Simulation summary

At the ωB97X-D3(BJ) level, gaseous NbCl5(py) (name: pentachloro(pyridine)niobium) shows a shortest center-to-ligand Nb-Cl distance of 2.253 Å, a max. central atom-ligand distance d(Nb-Cl) of 2.317 Å, a Nb–N distance of 2.367 Å, a smallest angle subtended at niobium by two bonded chlorine atoms of 89 deg, a largest angle subtended at Nb by two Cl atoms of 166 deg and a smallest Cl–Nb–N bond angle of 83 deg.
At the ωB97X-D3(BJ) level, gaseous NbCl5(NCMe)⁺ (doublet, cation of: (acetonitrile)pentachloroniobium) shows a shortest center-to-ligand Nb-Cl distance of 2.210 Å, a max. central atom-ligand distance d(Nb-Cl) of 2.439 Å, a Nb–N distance of 2.277 Å, a smallest angle subtended at niobium by two bonded chlorine atoms of 63 deg, a largest angle subtended at Nb by two Cl atoms of 153 deg and a smallest Cl–Nb–N bond angle of 80 deg.